First-principles data

| formula | symmetry | case | functional | surface energy per unit area [J/m2] |
|---|---|---|---|---|
| zinc manganese iron oxide ZnMnFe4O8 | F-43m, cubic | (100) face | DFT (r2SCAN) | 1.1 |
| lithium calcium osmium oxide LiCa3OsO6 | R-3c, rhombohedral | (11-20) face | DFT (r2SCAN) | 1.1 |
| (0001)-oriented Ti5C4O surface | R-3m, rhombohedral | - | DFT (r2SCAN) | 1.4 |
| Fe11Os5 | P4/mmm | (110) surface | DFT (r2SCAN) | 2.8 |
| mercury cadmium rhodium oxide Hg8Cd7RhO16 | C2/m, monoclinic | (20-1) face | DFT (r2SCAN) | 0.5 |
| Zr3As | P42/n | (231) surface | r2SCAN+rVV10 | 2.0 |
| KY18Cu5Si6S42 | R3 | (10-11) surface | DFT (r2SCAN) | 0.6 |
| SrP3 | C2/m | (011) surface | DFT (r2SCAN) | 0.6 |